According to r²SCAN+rVV10, one Xe atom in phosphosilicate glass with one P to eight Si (modelled as Si32P4O74) (at one cell's lowest site, centred 3.25 Å from the nearest atom of the undisturbed glass, closest contact Xe to O 3.32 Å, at rest) (remark: the glass is a bond-switching model) has a harmonic vibrational frequency of the guest's highest mode with the glass atoms frozen of 60 1/cm, a guest harm. vib. freq. (2nd highest, glass fixed) of 40 1/cm and a harmonic vibrational frequency of the guest's 3rd highest mode with the glass atoms frozen of 30 1/cm. According to HSE06 (relaxed in HSE06) + transition-state theory with r²SCAN prefactors, O-vacancy defect in low-density a-InGaZnO4 (5.24 g cm⁻³) (realization no. 3 of the 168-atom cell) (remark: a learned potential made the glass; not checked against measurements; corrected for the glass's own relaxation) has an activation energy for defect diffusion (charge +2, 100–400 °C) of 1.80 eV and a log10 of the pre-exponential factor of the diffusion coefficient in cm²/s, q = +2, from 100 to 400 °C of 0.9. According to DFT-HSE06, near-interfacial V_O in an amorphous ZrO2/SiO2 bilayer, both layers amorphous (0.3 Å into the amorphous ZrO2 from interface 1, total charge 0, reaction: the O vacancy + H2 → 2 H on its cations) (remark: one path at one site in one model; the H2 is bound to the site; not checked against measurements) has a reverse barrier of 1.31 eV. At the DFT-r2SCAN level, rhombohedral Li2AgGe (R-3m, No. 166) shows an a-axis length of the hexagonal cell of 4.444 Å and a lattice parameter c (hexagonal setting) of 42.688 Å.